- C3NSi28 (space group I-43m), element: N: r²SCAN, harmonic RMS displacement of N along one axis at 298 K (r2SCAN) 0.079 Å